crystal & space group & case & theory & remark & result \\
\hline
trivalent Si center back-bonded to two N atoms and one O atom near the Si(001)/Si4O5N2 interface & - & 1.9 Å into the amorphous Si4O5N2 from interface 1, total charge 0, reaction: Si• + HCl → Si-Cl + H & LC-ωPBE + transition-state theory with a kT/h prefactor & one path at one site in one model; an end point may not be fully relaxed; not checked against measurements & decadic logarithm of the forward rate constant in 1/s, corrected for zero-point energy, at 125 °C 1.6; decadic logarithm of the forward rate constant in 1/s, corrected for zero-point energy, at 400 °C 6.4; common logarithm of the zero-point-corrected back-reaction rate in s⁻¹ at 125 °C 1.9; common logarithm of the zero-point-corrected back-reaction rate in s⁻¹ at 400 °C 6.6 \\
Mg(Zr) substitutional point defect at the 180° domain wall with (010) wall plane in FE orthorhombic Pca2_1 ZrO2 & - & locally Pbca boundary, tetragonal motif reversed, polar layers not offset, defect with charge -2 at (0, 0, 0) in the paraelectric parent cell, 54 Å² of boundary per defect, boundary motion via O ions crossing the metal-atom plane & r²SCAN on r²SCAN+rVV10 geometries & not checked against measurements & pristine-wall migration barrier for the same area of wall 0.688 eV \\
HCO_ads → CH_ads + O_ads on aluminum-terminated RuAl(100) & - & - & harmonic transition-state theory on rev-vdW-DF2 & this method missed its lab check on barriers & base-10 logarithm of the forward reaction rate constant in s⁻¹ at 200 °C 8.6; base-10 logarithm of the forward reaction rate constant in s⁻¹ at 300 °C 9.5; base-10 logarithm of the forward reaction rate constant in s⁻¹ at 400 °C 10.0; log10 of the site-normalized backward rate constant in s⁻¹ at unit coverages, 300 °C 3.7 \\
the reactant complex of the gas-phase oxidative addition MoCp(CO)(NO) + SiH2Cl2 → MoH(SiHCl2)Cp(CO)(NO) & - & singlet & ωB97X-D3(BJ) & - & bond length d_Mo–Cl of the additional bond between the two reacting species 2.42 Å; Mo-Cl Mayer bond order (extra bond between the reactants) 0.84; bond length d_C–Si of the additional bond between the two reacting species 2.57 Å; C-Si Mayer bond order (extra bond between the reactants) 0.18; Hirshfeld fragment charge (first reactant) 0.37 e \\
Sb_3/TiN(100) (clean surface) & - & minimum-energy surface-parallel geometry & r²SCAN+rVV10 & - & minimum Sb–Sb distance within the cluster 2.79 Å; shortest distance to a surface Ti atom 2.91 Å; Bader net charge on the supported cluster (positive = electron-deficient) -0.92 e; sum of the Hirshfeld spin moments of the cluster atoms 0.0 μ_B; binding energy of the cluster to the surface, relative to the free cluster in the same frozen geometry (positive if bound) 3.40 eV \\
amorphous-phase HfO2, θ(F) = 6.7 nm⁻² & - & ligand transfer F* + BCl3 → Cl* + BFCl2, which hands Cl to a top Hf atom (originally bonded to 5 F and 1 O), surface area of 1.19 nm² per cell & ωB97M-V//r²SCAN+rVV10 & not checked against measurements; one patch of a glass that a learned potential made; the surface is metastable, as it has a lower form & adsorption energy of the reactant in the initial state, negative when bound -1.36 eV; ΔE_rxn (separated reactants → separated products) -0.39 eV; ΔE_rxn (separated reactants → adsorbed products, before desorption) -0.78 eV; E_des(product) 0.39 eV \\
AlN & P6_3mc & Sb_Al at the (0001) I2 stacking fault, in the q = 0 charge state & HSE06 on r²SCAN geometries & not checked against measurements; a lower structure may be missing & ΔE_seg (site adjacent to the fault plane, nearest position, negative = segregation favored) -0.477 eV \\
wurtzite-structure AlN containing 8.33 at.% calcium and 8.33 at.% silicon relative to total cations & - & (0001)-oriented film at +1% biaxial strain, single Al40Ca4Si4N48 special quasirandom structure & r²SCAN+rVV10 & - & mass density 3.214 g/cm^3; effective polar phonon frequency normal to the c axis 619 cm⁻¹; effective polar phonon frequency along c 567 cm⁻¹ \\
gas-phase reaction Ru(acac)3 → Ru(acac)2 + acac & - & acac: acetylacetonate & r²SCAN-D4//PBE0-D3(BJ) & not checked against measurements & ΔrH(298 K) 325.0 kJ mol⁻¹ \\
otherwise bare Si(001)-(2×1) & - & reaction SiH2Cl* → SiHCl* + H* (decomposition of an adsorbed fragment; the group's H moves to a surface Si atom that is three or more bonds from its site, and its Si atom bonds to a surface Si atom that is two bonds from its site) at the two atoms of one dimer (Si-SiH2Cl and Si-Cl), A = 2.36 nm² per surface cell & RPBE//r²SCAN+rVV10 & r2SCAN+rVV10 missed its lab check on barriers; a bare dimer is flat rather than buckled in some state; a spin crossing wasn't calculated & reaction barrier 1.16 eV; barrier for the reverse reaction 1.38 eV \\
ε1-Cu3Ge & Pmmn & with the a axis shorter than b & TASK & not checked against measurements & specific Sharvin conductance, (001) plane 0.718 ×10¹⁵ S/m²; specific Sharvin conductance, (100) plane 0.808 ×10¹⁵ S/m²; specific Sharvin conductance, (010) plane 0.811 ×10¹⁵ S/m²; specific Sharvin conductance, (110) plane 0.838 ×10¹⁵ S/m²; specific Sharvin conductance, (101) plane 0.805 ×10¹⁵ S/m²; specific Sharvin conductance, (011) plane 0.754 ×10¹⁵ S/m² \\
complex of RuOClF3 with AlCl2F formed when RuOF4 and AlCl3 exchange ligands in the gas phase & - & singlet state & ωB97X-D3(BJ) & - & S − ΣS(free reactants) at 298 K, 1 bar -161.8 J/(mol K); bond length d_F–Al of the additional bond between the two reacting species 1.80 Å; F-Al Mayer bond order (extra bond between the reactants) 0.60; Hirshfeld fragment charge (first reactant) 0.05 e \\